Computed values

an O vacancy holding one H in amorphous In2O3 (in cells of 150 atoms) was studied in HSE06 (remark: a learned potential made the glass; not checked against measurements; leaves out levels buried in the valence band; some of its traps are shallow in r2SCAN, and may ionise in a larger cell), where its standard deviation over sites of the filled Kohn-Sham defect level (charge -1) equals 0.25 eV.
oxygen vacancy in amorphous In–Hf–O (In:Hf = 5:1) was studied in HSE06 (relaxed in HSE06) (remark: a learned potential made the glass; probably too shallow; leaves out levels buried in the valence band; some of its traps are shallow in r2SCAN, and may ionise in a larger cell), where its standard deviation over sites of the filled Kohn-Sham defect level (charge 0) equals 0.37 eV.
O-vacancy defect in a-In-Ga-Zn-O of metal composition In:Ga:Zn = 5:1:3 (atomic) was studied in DD-PBE0 (remark: a learned potential made the glass; leaves out levels buried in the valence band; some of its traps are shallow in r2SCAN, and may ionise in a larger cell), where its standard deviation over sites of the filled Kohn-Sham defect level (charge 0) equals 0.32 eV.
amorphous tin zinc oxide (Sn:Zn = 2:1 in atomic ratio) with interstitial hydrogen was studied in HISS (remark: a learned potential made the glass; not checked against measurements; leaves out levels buried in the valence band; some of its traps are shallow in r2SCAN, and may ionise in a larger cell), where its standard deviation over sites of the filled Kohn-Sham defect level (charge -1, as a hydroxyl beside two trapped electrons) equals 0.75 eV.